First-principles data

r²SCAN+rVV10 run on Mn3Sb2 (#132) finished: computed band gap = 0.73 eV
r²SCAN run on LaNiSn (P213) finished: energy of formation = -0.61 eV per atom